Relaxed structures from a DFT study of interstitial Cl in Al2SbAs (P-4m2)

They can include metastable forms and reference structures, such as a clean host or a free molecule. Learned potentials proposed many of the starting structures, and made any amorphous part.

A periodic cell (Al48As24ClSb24, charge +1), relaxed in r2SCAN+rVV10:
97
Lattice="0 8.3578 11.8363 8.3578 -12.5367 0 8.3578 12.5367 0" pbc="T T T"
Sb 8.359 -8.387 0.006
Sb 4.178 -4.249 0.009
Sb 8.393 -4.184 0.018
Sb 8.348 4.154 0.006
Sb 8.311 8.355 0.018
Sb 4.173 3.783 0.052
Al 8.36 -10.474 1.602
Al 8.375 -6.302 1.585
Al 4.181 -2.191 1.625
Al 8.352 -2.087 1.592
Al 8.356 2.064 1.598
Al 12.537 2.065 1.61
Al 8.343 6.238 1.583
Al 12.538 6.205 1.597
Al 8.368 10.453 1.591
Al 4.171 1.801 1.697
Al 12.54 -1.922 1.834
Al 4.176 5.742 1.844
As 6.28 -6.286 2.945
As 10.435 6.251 2.944
As 10.427 -6.322 3.009
As 6.279 -2.098 2.968
As 10.408 -2.068 3.019
As 2.068 2.026 2.996
As 6.281 2.033 2.984
As 10.446 2.066 2.961
As 14.624 2.068 2.961
As 6.283 6.223 3.001
As 10.438 10.436 2.968
As 6.31 10.48 3.018
Al 6.281 -4.194 4.298
Al 10.486 -4.19 4.321
Al 10.443 4.167 4.311
Al 14.624 4.169 4.311
Al 10.433 8.34 4.3
Al 6.232 8.352 4.317
Al 6.28 -0.029 4.361
Al 10.435 0.021 4.379
Al 14.637 0.027 4.383
Al 2.074 4.109 4.364
Al 6.277 4.116 4.353
Al 10.425 12.498 4.368
Sb 8.385 -4.147 5.866
Sb 4.175 0.009 5.934
Sb 8.367 4.14 5.926
Sb 4.178 4.157 5.932
Sb 12.533 4.176 5.906
Sb 4.182 8.349 5.945
Sb 8.329 8.386 5.869
Sb 12.535 8.39 5.87
Sb 8.336 16.673 5.93
Sb 8.359 0.017 5.972
Sb 12.535 0.016 5.957
Sb 8.352 12.548 5.979
Al 8.443 -6.243 7.414
Al 8.279 6.293 7.418
Al 12.536 6.304 7.436
Al 8.384 -2.1 7.516
Al 4.178 2.086 7.541
Al 12.537 2.117 7.537
Al 4.182 6.247 7.524
Al 4.182 10.446 7.527
Al 8.341 10.435 7.517
Al 12.54 10.449 7.503
Al 8.383 2.096 7.575
Al 8.33 14.629 7.579
As 10.372 6.382 8.713
As 14.703 6.386 8.703
As 6.279 -2.072 8.853
As 10.455 -2.095 8.893
As 6.272 2.091 8.902
As 10.481 2.135 8.947
As 2.092 6.257 8.877
As 6.266 6.256 8.878
As 6.263 10.444 8.892
As 10.441 10.466 8.857
As 10.44 14.632 8.904
As 6.229 14.673 8.953
Al 10.356 4.369 10.113
Al 14.713 4.374 10.108
Al 6.275 -0.006 10.24
Al 2.089 8.342 10.239
Al 6.265 8.342 10.239
Al 10.406 8.383 10.186
Al 14.669 8.382 10.181
Al 10.435 12.534 10.24
Al 10.466 -0.016 10.28
Al 2.071 4.177 10.262
Al 6.282 4.173 10.26
Al 6.241 12.518 10.283
Sb 12.534 5.124 11.464
Cl 12.542 2.625 11.751
Sb 4.176 8.193 11.826
Sb 8.357 8.349 11.829
Sb 12.541 8.352 11.753
Sb 16.712 8.352 11.829
Sb 12.531 12.484 11.826

A periodic cell (Al24As12ClSb12, charge +1), relaxed in r2SCAN+rVV10 with forces of up to 0.15 eV/Å left:
49
Lattice="-4.1789 -8.3578 -5.9181 4.1789 -8.3578 5.9181 -8.3578 4.1789 5.9181" pbc="T T T"
As -2.08 -10.447 -2.892
As -6.125 -6.275 -2.89
Al -6.226 -8.375 -1.563
Al -2.038 -4.186 -1.567
Al -2.082 -12.535 -1.533
Al -2.075 -8.356 -1.539
Al -6.221 -4.166 -1.548
Sb -8.313 -8.306 0.037
Sb -4.156 -8.324 0.045
Sb -12.442 -4.233 -0.014
Sb -4.131 -4.159 0.035
Sb -8.341 -4.148 0.003
Sb -0.007 -12.553 0.077
Sb -4.209 -12.463 0.078
Sb -0.006 -8.4 0.072
Sb -0.124 -4.38 0.261
Al 0.098 -14.681 1.606
Al -8.393 -6.218 1.624
Al -4.17 -6.242 1.637
Al -8.372 -2.062 1.61
Al -4.114 -2.089 1.643
Al 0.062 -2.13 1.618
Al 0.017 -10.472 1.669
Al -4.147 -10.364 1.669
Al -0.066 -6.428 1.809
As -6.267 -2.182 2.912
As -2.066 -10.434 3.033
As -6.251 -10.222 2.983
As -6.287 -6.233 2.955
As -10.397 -2.104 3.011
As -2.029 -2.08 2.987
As -2.153 -6.295 3.106
As 2.091 -6.273 3.051
Cl -7.094 1.329 3.896
Al -6.193 -12.272 4.277
Al -6.348 -4.191 4.299
Al -2.117 -8.374 4.421
Al 2.141 -8.381 4.367
Al -6.289 -8.221 4.392
Al -2.109 -4.152 4.36
Al -6.32 -0.611 4.751
Sb -4.267 -3.984 5.847
Sb 0.034 -8.378 5.947
Sb -4.191 -8.297 6.001
Al -4.233 -6.078 7.363
Al 0.297 -6.288 7.465
Al -4.18 -2.002 7.586
As -1.881 -5.541 8.286
As -6.21 -6.261 8.897

A periodic cell (Al48As24ClSb24, charge +1), relaxed in r2SCAN+rVV10:
97
Lattice="0 8.3578 11.8363 8.3578 -12.5367 0 8.3578 12.5367 0" pbc="T T T"
Sb 12.537 -4.167 0.004
Sb 4.213 0.019 0.003
Sb 8.403 0.026 0.031
Sb 12.498 -0.04 0.042
Al 8.279 2.28 1.368
Al 12.771 2.116 1.483
Al 8.416 -10.421 1.59
Al 8.363 -6.239 1.587
Al 4.191 -2.056 1.598
Al 8.346 -2.078 1.622
Al 12.548 -2.117 1.649
Al 4.226 2.11 1.593
Al 4.181 6.277 1.59
Al 8.331 6.369 1.558
Al 12.56 6.365 1.588
Al 8.368 10.484 1.585
As 10.577 2.822 2.367
As 10.448 -6.328 2.945
As 6.331 2.12 2.94
As 6.271 6.3 2.949
As 10.44 6.525 2.883
As 10.453 10.539 2.942
As 6.28 -6.231 2.955
As 10.438 -2.28 2.974
As 6.27 -2.079 2.976
As 2.136 2.109 2.95
As 14.706 2.11 2.985
As 6.289 10.448 2.964
Cl 9.682 1.305 3.914
Al 10.482 4.506 4.232
Al 6.268 -4.161 4.345
Al 6.284 0.01 4.323
Al 14.639 -0.01 4.312
Al 2.095 0.051 4.325
Al 2.112 4.162 4.329
Al 6.289 4.209 4.299
Al 14.652 4.223 4.317
Al 6.275 8.367 4.334
Al 10.44 8.511 4.332
Al 10.444 -4.321 4.362
Al 10.392 -0.656 4.766
Sb 8.349 -4.209 5.95
Sb 4.185 0.028 5.913
Sb 0.017 4.186 5.91
Sb 4.213 4.197 5.904
Sb 8.409 4.171 5.851
Sb 12.524 4.207 5.851
Sb 4.189 8.349 5.927
Sb 8.361 8.368 5.922
Sb 12.527 8.386 5.919
Sb 8.36 12.543 5.918
Sb 12.594 -0.029 5.975
Sb 8.198 -0.176 6.152
Al 8.364 -6.291 7.534
Al 4.192 2.118 7.498
Al 8.383 2.089 7.499
Al 12.47 2.135 7.47
Al 4.205 6.27 7.522
Al 8.386 6.256 7.485
Al 12.538 6.279 7.491
Al 8.35 10.454 7.516
Al 12.536 10.466 7.515
Al 8.346 14.641 7.496
Al 4.21 10.408 7.561
Al 8.288 -2.246 7.703
As 6.215 14.685 8.796
As 10.451 14.664 8.844
As 10.459 -2.102 8.911
As 6.281 2.121 8.858
As 10.438 2.107 8.886
As 2.108 6.283 8.873
As 6.306 6.285 8.861
As 10.461 6.281 8.867
As 14.613 6.271 8.866
As 6.287 10.443 8.906
As 10.444 10.467 8.87
As 6.184 -2.134 8.988
Al 6.173 12.606 10.14
Al 6.27 0.032 10.225
Al 10.43 0.007 10.245
Al 2.096 4.2 10.228
Al 6.286 4.207 10.224
Al 10.451 4.204 10.244
Al 14.602 4.194 10.218
Al 10.448 8.377 10.222
Al 10.422 12.578 10.187
Al 2.115 8.349 10.264
Al 14.592 8.302 10.3
Al 6.308 8.355 10.26
Sb 8.268 12.728 11.673
Sb 8.364 -4.149 11.834
Sb 8.338 0.028 11.835
Sb 4.196 4.236 11.805
Sb 8.361 4.213 11.832
Sb 4.165 12.552 11.828
Sb 12.504 12.629 11.815
Sb 8.346 16.785 11.789

A periodic cell (Al48As24ClSb24, charge +1), relaxed in r2SCAN+rVV10:
97
Lattice="0 8.3578 11.8363 8.3578 -12.5367 0 8.3578 12.5367 0" pbc="T T T"
Sb 0.001 0.002 0.007
Sb 8.36 0.037 0.017
Sb 12.549 0.006 0.005
Sb 8.381 4.187 0.003
Sb 8.361 8.362 0.013
Sb 12.612 -4.135 0.064
Sb 8.201 -3.994 0.23
Al 8.369 -10.424 1.581
Al 8.387 -6.256 1.586
Al 4.155 -2.109 1.572
Al 12.589 -2.047 1.646
Al 4.175 2.1 1.575
Al 8.357 2.116 1.611
Al 12.549 2.092 1.596
Al 12.546 6.25 1.586
Al 4.158 6.252 1.587
Al 8.366 6.268 1.596
Al 8.366 10.454 1.603
Al 8.295 -1.924 1.77
As 6.28 -6.289 2.936
As 2.094 2.09 2.949
As 6.266 6.25 2.938
As 10.454 -6.277 2.961
As 6.171 -2.084 3.006
As 10.471 -2.086 2.972
As 6.256 2.104 2.953
As 10.457 2.09 2.961
As 14.633 2.099 2.956
As 10.459 6.259 2.956
As 10.447 10.437 2.963
As 6.303 10.452 2.993
Al 6.259 -4.208 4.313
Al 10.452 -4.186 4.321
Al 2.08 -0.002 4.314
Al 6.152 0.006 4.291
Al 10.448 0 4.308
Al 14.651 0.01 4.312
Al 2.1 4.166 4.324
Al 6.279 4.179 4.331
Al 10.454 4.173 4.317
Al 14.637 4.183 4.322
Al 6.278 8.333 4.31
Al 10.455 8.345 4.32
Sb 8.281 -0.163 5.776
Sb 8.352 -4.236 5.89
Sb 12.54 -0.061 5.91
Sb 4.139 0.015 5.949
Sb 4.191 4.164 5.919
Sb 8.386 4.16 5.938
Sb 12.54 4.201 5.922
Sb 4.194 8.314 5.897
Sb 8.364 8.326 5.908
Sb 12.539 8.341 5.919
Sb 8.355 12.52 5.919
Sb 8.366 16.685 5.914
Al 8.28 1.923 7.303
Al 12.766 2.078 7.421
Al 8.373 -6.304 7.505
Al 8.336 -2.168 7.488
Al 4.209 2.096 7.539
Al 4.181 6.243 7.515
Al 8.341 6.26 7.535
Al 12.567 6.279 7.541
Al 4.21 10.374 7.509
Al 8.362 10.424 7.501
Al 12.546 10.439 7.506
Al 8.415 14.606 7.512
As 10.567 1.383 8.31
As 10.449 -2.327 8.809
As 6.272 -2.105 8.872
As 6.331 2.075 8.866
As 2.093 6.185 8.871
As 6.265 6.261 8.889
As 14.651 6.272 8.881
As 10.449 6.435 8.871
As 6.285 10.425 8.879
As 10.451 10.501 8.859
As 6.351 14.618 8.912
As 10.478 14.618 8.885
Cl 9.719 2.84 9.916
Al 10.482 -0.314 10.167
Al 6.287 -0.015 10.227
Al 6.285 4.18 10.245
Al 14.65 4.197 10.236
Al 14.636 8.357 10.248
Al 6.299 12.507 10.245
Al 10.465 12.552 10.244
Al 2.085 4.136 10.251
Al 2.085 8.221 10.254
Al 6.27 8.348 10.257
Al 10.454 8.483 10.261
Al 10.404 4.841 10.691
Sb 8.403 0.013 11.782
Sb 4.179 4.153 11.822
Sb 4.176 8.347 11.834
Sb 4.174 12.54 11.785
Sb 12.559 12.523 11.825

A periodic cell (Al24As12ClSb12, atomic moments summing to 0.5 μB), relaxed in r2SCAN+rVV10 with forces of up to 0.11 eV/Å left:
49
Lattice="-4.1789 -8.3578 -5.9181 4.1789 -8.3578 5.9181 -8.3578 4.1789 5.9181" pbc="T T T"
As -6.286 -6.24 -3.086
Al -6.38 -8.337 -1.835
Al -1.974 -8.33 -1.774
Al -6.279 -4.226 -1.662
Al -2.059 -12.508 -1.641
Al -2.047 -4.173 -1.645
Sb -4.195 -8.979 -0.678
Sb -8.297 -8.341 -0.056
Sb -4.178 -4.397 -0.097
Sb -8.352 -4.141 -0.068
Sb -0.111 -8.251 0.09
Al 0.011 -14.585 1.516
Al -8.299 -6.234 1.496
Al -4.25 -2.245 1.471
Al -8.335 -2.044 1.518
Al -4.128 -10.52 1.552
Al 0.014 -10.432 1.567
Al 0.005 -6.129 1.622
Al 0.015 -2.052 1.555
Al -4.138 -5.897 2.028
Cl -3.958 -8.113 2.172
As -10.37 -6.287 2.842
As -2.157 -2.101 2.81
As -6.25 -10.435 2.907
As -6.279 -2.06 2.922
As -10.419 -2.042 2.862
As -2.028 -10.496 2.957
As -6.377 -6.088 3.066
As -1.933 -5.997 3.137
Al -2.103 -8.291 4.211
Al -6.268 -12.51 4.262
Al -6.24 -8.305 4.261
Al 2.089 -8.347 4.29
Al -6.227 0.042 4.27
Al -6.38 -4.035 4.42
Al -2.026 -3.958 4.43
Sb -0.028 -8.47 5.847
Sb -8.346 -12.507 5.874
Sb -8.326 -8.31 5.861
Sb -4.152 -8.309 5.866
Sb 0.073 -4.273 5.938
Sb -4.2 -4.126 5.909
Sb -8.317 0.051 5.86
Al -0.027 -6.391 7.434
Al -4.169 -6.241 7.475
Al -4.17 -2.056 7.497
As -6.253 -6.254 8.843
As -2.077 -6.244 8.829
As -6.247 -2.062 8.86

A periodic cell (Al24As12ClSb12, atomic moments summing to 0.5 μB), relaxed in r2SCAN+rVV10:
49
Lattice="-4.1789 -8.3578 -5.9181 4.1789 -8.3578 5.9181 -8.3578 4.1789 5.9181" pbc="T T T"
As -6.169 -6.271 -2.908
As -2.054 -6.28 -2.89
Al -2.005 -12.508 -1.614
Al -6.251 -8.369 -1.57
Al -6.228 -4.171 -1.557
Al -2.068 -8.36 -1.531
Al -2.032 -4.186 -1.529
Sb -4.086 -12.434 -0.044
Sb -8.34 -8.344 0.032
Sb -4.169 -8.322 0.038
Sb -12.448 -4.237 0.011
Sb -4.146 -4.155 0.047
Sb -8.352 -4.14 -0.021
Sb 0.023 -12.558 0.065
Sb 0.004 -8.411 0.085
Sb -0.143 -4.42 0.326
Al 0.074 -14.679 1.619
Al -4.157 -10.395 1.638
Al -8.367 -6.219 1.574
Al -4.164 -6.246 1.645
Al -8.389 -2.074 1.614
Al 0.063 -2.145 1.627
Al 0.021 -10.488 1.679
Al -4.134 -2.079 1.657
Al -0.068 -6.457 1.857
As -6.288 -2.194 2.927
As -2.075 -10.44 3.025
As -6.236 -10.218 3.005
As 2.126 -6.295 3.043
As -10.394 -6.238 2.979
As -6.287 -6.229 2.95
As -2.038 -2.087 2.99
As -2.162 -6.327 3.135
Cl -7.11 1.244 3.847
Al -6.222 -12.306 4.267
Al -6.339 -4.193 4.303
Al 2.129 -8.378 4.402
Al -6.251 -8.208 4.393
Al -2.083 -4.164 4.379
Al -2.119 -8.401 4.45
Al -6.385 -0.606 4.757
Sb -4.262 -4.046 5.854
Sb -4.185 -8.289 6.035
Sb 0.021 -8.347 5.989
Al 0.218 -6.187 7.452
Al -4.175 -6.101 7.479
Al -4.145 -2.046 7.572
As -1.91 -5.247 8.12
As -6.226 -6.265 8.932

A periodic cell (Al48As24ClSb24, atomic moments summing to 0.5 μB), relaxed in r2SCAN+rVV10:
97
Lattice="0 8.3578 11.8363 8.3578 -12.5367 0 8.3578 12.5367 0" pbc="T T T"
Sb 8.354 -4.155 0.009
Sb 12.525 -4.174 0.02
Sb 4.206 0.01 0.018
Sb 16.708 0.014 0.01
Sb 8.39 0.029 0.06
Sb 12.469 -0.026 0.102
Al 12.704 2.191 1.486
Al 8.341 2.258 1.467
Al 8.385 -10.431 1.599
Al 8.347 -6.259 1.59
Al 4.195 -2.063 1.616
Al 8.357 -2.09 1.643
Al 4.216 2.1 1.611
Al 4.179 6.26 1.597
Al 8.345 6.333 1.562
Al 12.538 6.329 1.576
Al 8.354 10.472 1.599
Al 12.521 -2.128 1.677
As 10.578 3.109 2.216
As 10.437 -6.369 2.945
As 10.438 6.53 2.91
As 6.262 -6.251 2.957
As 10.429 -2.359 3.009
As 6.273 -2.082 2.996
As 2.113 2.092 2.956
As 6.312 2.1 2.956
As 14.67 2.101 2.978
As 6.272 6.277 2.954
As 6.274 10.435 2.982
As 10.445 10.542 2.951
Cl 9.61 1.046 3.649
Al 10.474 4.47 4.227
Al 6.267 -4.179 4.348
Al 2.074 0.044 4.342
Al 14.601 -0.01 4.321
Al 2.098 4.138 4.34
Al 6.286 4.185 4.312
Al 14.631 4.202 4.324
Al 6.27 8.345 4.342
Al 10.439 8.516 4.338
Al 10.432 -4.383 4.38
Al 6.298 0.005 4.362
Al 10.304 -0.686 4.766
Sb 4.172 0.008 5.926
Sb 4.201 4.194 5.914
Sb 8.417 4.154 5.852
Sb 12.509 4.203 5.868
Sb 4.18 8.333 5.937
Sb 8.359 8.356 5.932
Sb 12.528 8.374 5.927
Sb 8.329 12.529 5.926
Sb 8.358 16.709 5.921
Sb 8.339 -4.232 5.967
Sb 12.532 -0.043 5.957
Sb 8.181 -0.218 6.221
Al 4.185 2.108 7.503
Al 8.403 2.078 7.485
Al 12.462 2.116 7.465
Al 8.379 6.233 7.493
Al 4.201 6.26 7.542
Al 12.528 6.268 7.507
Al 8.341 10.44 7.531
Al 12.525 10.448 7.535
Al 8.337 14.627 7.507
Al 8.345 -6.306 7.555
Al 4.193 10.406 7.559
Al 8.259 -2.282 7.741
As 6.303 2.144 8.82
As 6.202 14.673 8.8
As 10.449 -2.125 8.924
As 10.441 2.094 8.898
As 2.097 6.268 8.889
As 6.303 6.28 8.881
As 10.45 6.271 8.885
As 14.596 6.264 8.895
As 6.271 10.433 8.909
As 10.433 10.454 8.89
As 10.443 14.65 8.853
As 6.164 -2.168 9.015
Al 6.187 12.596 10.145
Al 6.317 0.051 10.159
Al 2.089 4.185 10.243
Al 6.281 4.196 10.233
Al 14.589 4.177 10.231
Al 10.434 12.569 10.219
Al 10.439 -0.011 10.254
Al 10.443 4.19 10.255
Al 2.106 8.333 10.281
Al 14.553 8.288 10.348
Al 6.309 8.353 10.28
Al 10.438 8.364 10.253
Sb 12.593 12.648 11.733
Sb 8.264 12.676 11.694
Sb 8.344 0.012 11.829
Sb 4.19 4.23 11.821
Sb 4.176 12.536 11.832
Sb 8.335 16.767 11.805

A periodic cell (Al24As12ClSb12, charge -1), relaxed in r2SCAN+rVV10:
49
Lattice="-4.1789 -8.3578 -5.9181 4.1789 -8.3578 5.9181 -8.3578 4.1789 5.9181" pbc="T T T"
As -2.159 -6.37 -2.971
As -6.266 -6.274 -2.955
Al -2.058 -12.541 -1.59
Al -2.101 -8.382 -1.585
Al -6.289 -8.342 -1.569
Al -6.259 -4.186 -1.598
Al -2.037 -4.197 -1.609
Sb -4.164 -12.522 -0.019
Sb -4.189 -8.353 0.019
Sb -4.152 -4.185 -0.022
Sb -8.342 -4.147 0.001
Sb -0.015 -0.039 -0.009
Sb -0.007 -4.176 0.177
Al -0.023 -14.668 1.582
Al -4.207 -10.447 1.594
Al -0.039 -10.42 1.564
Al -4.185 -6.256 1.592
Al -8.367 -6.244 1.57
Al -4.137 -2.123 1.599
Al -8.342 -2.034 1.599
Al 0.012 -6.284 1.663
Al 0.019 -2.066 1.678
As -2.106 -10.472 2.932
As -6.301 -10.449 2.936
As -6.289 -6.26 2.933
As 1.989 -10.374 2.957
As -10.409 -6.276 2.989
As -2.095 -6.266 2.967
As -6.174 -2.168 2.971
As -2.076 -2.068 2.998
Cl -8.344 0.002 2.957
Al -6.294 -8.354 4.238
Al -6.251 -12.489 4.334
Al -2.075 -8.375 4.265
Al 2.042 -8.35 4.345
Al -6.239 -4.209 4.322
Al -2.095 -4.174 4.329
Al -6.325 0.015 4.326
Sb -4.189 -8.354 5.751
Sb -8.321 -8.368 5.924
Sb -4.17 -4.209 5.937
Sb -8.353 -4.143 5.905
Sb -4.207 0.011 5.929
Sb -0.036 -8.355 5.957
Al -4.179 -6.322 7.525
Al 0.015 -6.232 7.521
Al -4.195 -2.101 7.487
As -2.014 -6.16 8.891
As -6.243 -2.097 8.909

A periodic cell (Al24As12ClSb12, charge +1), relaxed in HSE06 with forces of up to 0.22 eV/Å left:
49
Lattice="-4.1789 -8.3578 -5.9181 4.1789 -8.3578 5.9181 -8.3578 4.1789 5.9181" pbc="T T T"
As -2.08 -10.451 -2.89
As -6.131 -6.273 -2.892
As -2.05 -6.285 -2.902
Al -6.23 -8.378 -1.568
Al -6.221 -4.161 -1.552
Al -2.034 -4.188 -1.565
Al -2.083 -12.535 -1.529
Al -2.072 -8.36 -1.537
Sb -4.16 -8.317 0.042
Sb -12.455 -4.227 -0.017
Sb -4.13 -4.158 0.031
Sb -8.328 -4.137 0.007
Sb -0.003 -12.551 0.076
Sb -4.207 -12.465 0.072
Sb 0 -8.397 0.073
Sb -8.304 -8.319 0.051
Sb -0.118 -4.375 0.259
Al 0.091 -14.679 1.604
Al -8.401 -6.215 1.618
Al -4.172 -6.238 1.636
Al -8.378 -2.063 1.62
Al -4.117 -2.095 1.647
Al 0.067 -2.128 1.613
Al 0.022 -10.469 1.668
Al -4.144 -10.368 1.66
Al -0.065 -6.426 1.807
As -6.293 -6.241 2.95
As -6.27 -2.184 2.919
As -2.065 -10.431 3.027
As -6.245 -10.233 2.985
As 2.093 -6.27 3.048
As -2.025 -2.085 2.979
As -2.152 -6.293 3.102
Cl -7.08 1.336 3.89
Al -6.19 -12.267 4.298
Al -6.35 -4.198 4.296
Al -2.107 -8.372 4.416
Al 2.132 -8.374 4.368
Al -6.283 -8.227 4.393
Al -2.107 -4.152 4.36
Al -6.315 -0.605 4.753
Sb -4.266 -3.984 5.843
Sb 0.031 -8.381 5.957
Sb -4.181 -8.307 5.995
Al -4.245 -6.082 7.353
Al 0.286 -6.278 7.462
Al -4.175 -2.014 7.589
As -1.902 -5.539 8.298
As -6.209 -6.258 8.905

A periodic cell (Al24As12ClSb12, net moment 1 μB), relaxed in HSE06:
49
Lattice="-4.1789 -8.3578 -5.9181 4.1789 -8.3578 5.9181 -8.3578 4.1789 5.9181" pbc="T T T"
As -6.175 -6.268 -2.912
As -2.056 -6.275 -2.89
Al -2 -12.507 -1.613
Al -6.254 -8.371 -1.575
Al -6.23 -4.167 -1.561
Al -2.071 -8.357 -1.532
Al -2.026 -4.184 -1.526
Sb -4.085 -12.438 -0.049
Sb -8.333 -8.349 0.042
Sb -4.174 -8.322 0.039
Sb -12.456 -4.233 0.004
Sb -8.342 -4.131 -0.01
Sb -4.147 -4.15 0.043
Sb 0.025 -12.559 0.071
Sb 0.002 -8.402 0.085
Sb -0.138 -4.413 0.329
Al 0.072 -14.681 1.618
Al -4.16 -10.406 1.633
Al -8.372 -6.218 1.575
Al -4.163 -6.242 1.641
Al -8.384 -2.071 1.622
Al 0.064 -2.138 1.624
Al 0.024 -10.481 1.676
Al -4.134 -2.08 1.659
Al -0.069 -6.456 1.859
As -6.287 -6.238 2.947
As -6.285 -2.201 2.936
As -2.075 -10.437 3.017
As -6.235 -10.228 3.009
As 2.127 -6.293 3.041
As -10.396 -6.236 2.982
As -2.036 -2.092 2.988
As -2.163 -6.324 3.134
Cl -7.118 1.228 3.825
Al -6.217 -12.306 4.284
Al -6.339 -4.204 4.305
Al -2.112 -8.4 4.448
Al 2.123 -8.377 4.399
Al -6.25 -8.215 4.396
Al -2.083 -4.165 4.384
Al -6.382 -0.602 4.761
Sb -4.259 -4.043 5.854
Sb -4.179 -8.295 6.029
Sb 0.021 -8.347 5.992
Al 0.21 -6.18 7.446
Al -4.179 -6.101 7.466
Al -4.143 -2.052 7.574
As -1.922 -5.246 8.134
As -6.223 -6.263 8.931

A periodic cell (Al24As12ClSb12, charge -1), relaxed in HSE06:
49
Lattice="-4.1789 -8.3578 -5.9181 4.1789 -8.3578 5.9181 -8.3578 4.1789 5.9181" pbc="T T T"
Cl -4.168 -8.367 -2.962
As -6.36 -6.197 -2.963
Al -2.056 -12.567 -1.599
Al -6.215 -8.376 -1.611
Al -2.143 -8.346 -1.595
Al -6.308 -4.173 -1.573
Al -2.073 -4.13 -1.588
Sb 0.008 -12.556 0.01
Sb -4.172 -12.505 -0.014
Sb -0.025 -8.347 0.006
Sb -8.39 -4.173 0.028
Sb -4.188 -4.214 -0.011
Sb -4.183 -8.35 0.168
Al -0.002 -14.67 1.595
Al -0.021 -10.454 1.568
Al -8.316 -6.301 1.586
Al -0.006 -6.243 1.565
Al -8.35 -2.059 1.598
Al -4.206 -2.132 1.576
Al 0.013 -2.037 1.591
Al -4.164 -10.46 1.653
Al -4.16 -6.243 1.669
As 2.059 -10.444 2.93
As -2.162 -2.188 2.942
As -2.069 -10.455 2.99
As -6.269 -10.447 2.959
As -10.352 -6.348 2.962
As -2.053 -6.27 2.983
As -6.256 -6.249 2.99
As -6.27 -2.092 2.959
As -10.383 -1.985 2.969
Al 2.063 -8.352 4.242
Al -6.256 -12.553 4.265
Al -6.268 -8.356 4.326
Al -2.057 -8.359 4.324
Al -6.29 -4.164 4.345
Al -2.103 -4.199 4.335
Al -6.265 -0.003 4.319
Sb -4.159 -8.353 5.897
Sb 0.029 -8.369 5.921
Sb -4.19 -4.183 5.932
Sb -8.347 0.032 5.917
Sb -4.157 -0.008 5.89
Al -4.203 -6.276 7.505
Al -0.029 -6.244 7.477
Al -4.18 -2.08 7.501
As -2.1 -6.291 8.844
As -6.284 -2.082 8.846
Sb -4.189 -4.173 11.67

A periodic cell (Al24As12ClSb12, charge +1), relaxed in DD-RSH-CAM with forces of up to 0.21 eV/Å left:
49
Lattice="-4.1789 -8.3578 -5.9181 4.1789 -8.3578 5.9181 -8.3578 4.1789 5.9181" pbc="T T T"
As -2.081 -10.452 -2.888
As -6.128 -6.272 -2.89
As -2.05 -6.285 -2.902
Al -6.229 -8.379 -1.57
Al -6.221 -4.162 -1.552
Al -2.033 -4.186 -1.568
Al -2.085 -12.536 -1.528
Al -2.071 -8.36 -1.538
Sb -8.303 -8.315 0.049
Sb -4.16 -8.317 0.042
Sb -12.454 -4.229 -0.02
Sb -4.129 -4.157 0.031
Sb -8.329 -4.137 0.007
Sb -0.004 -12.552 0.077
Sb -4.211 -12.468 0.077
Sb 0.001 -8.397 0.073
Sb -0.119 -4.374 0.257
Al 0.093 -14.681 1.604
Al -8.402 -6.214 1.62
Al -4.172 -6.237 1.636
Al -8.379 -2.063 1.619
Al -4.117 -2.093 1.648
Al 0.068 -2.128 1.612
Al 0.023 -10.469 1.67
Al -4.144 -10.367 1.661
Al -0.065 -6.427 1.808
As -6.293 -6.241 2.948
As -6.27 -2.182 2.916
As -2.064 -10.432 3.027
As -6.245 -10.232 2.986
As 2.093 -6.269 3.048
As -2.024 -2.086 2.979
As -2.153 -6.293 3.102
Cl -7.082 1.336 3.892
Al -6.189 -12.269 4.294
Al -6.351 -4.197 4.292
Al -2.109 -8.373 4.416
Al 2.132 -8.374 4.368
Al -6.284 -8.225 4.393
Al -2.107 -4.153 4.36
Al -6.315 -0.602 4.749
Sb -4.268 -3.982 5.843
Sb 0.029 -8.381 5.956
Sb -4.182 -8.307 5.997
Al -4.242 -6.082 7.355
Al 0.286 -6.283 7.468
Al -4.176 -2.011 7.589
As -1.902 -5.544 8.3
As -6.208 -6.257 8.904

A periodic cell (Al24As12ClSb12, net moment 1 μB), relaxed in DD-RSH-CAM with forces of up to 0.10 eV/Å left:
49
Lattice="-4.1789 -8.3578 -5.9181 4.1789 -8.3578 5.9181 -8.3578 4.1789 5.9181" pbc="T T T"
As -6.171 -6.268 -2.91
As -2.056 -6.276 -2.889
Al -2.002 -12.507 -1.613
Al -6.254 -8.372 -1.577
Al -6.23 -4.167 -1.561
Al -2.071 -8.357 -1.532
Al -2.025 -4.184 -1.529
Sb -4.087 -12.44 -0.045
Sb -8.333 -8.347 0.039
Sb -4.175 -8.322 0.04
Sb -12.454 -4.235 0.003
Sb -8.342 -4.131 -0.011
Sb -4.145 -4.149 0.043
Sb 0.024 -12.56 0.071
Sb 0.003 -8.402 0.085
Sb -0.138 -4.412 0.328
Al 0.073 -14.684 1.618
Al -4.161 -10.406 1.635
Al -8.372 -6.217 1.575
Al -4.163 -6.242 1.642
Al -8.386 -2.071 1.622
Al 0.065 -2.138 1.623
Al 0.025 -10.482 1.677
Al -4.133 -2.079 1.66
Al -0.07 -6.457 1.861
As -6.287 -6.237 2.945
As -6.285 -2.199 2.933
As -2.075 -10.438 3.017
As -6.236 -10.228 3.009
As 2.127 -6.293 3.041
As -10.396 -6.237 2.983
As -2.034 -2.093 2.987
As -2.164 -6.325 3.135
Cl -7.117 1.232 3.825
Al -6.217 -12.307 4.282
Al -6.339 -4.202 4.302
Al -2.114 -8.401 4.448
Al 2.123 -8.377 4.399
Al -6.251 -8.214 4.396
Al -2.083 -4.165 4.384
Al -6.383 -0.597 4.756
Sb -4.26 -4.043 5.856
Sb -4.18 -8.295 6.031
Sb 0.02 -8.348 5.992
Al 0.21 -6.185 7.452
Al -4.179 -6.102 7.468
Al -4.143 -2.051 7.574
As -1.922 -5.246 8.132
As -6.223 -6.263 8.931
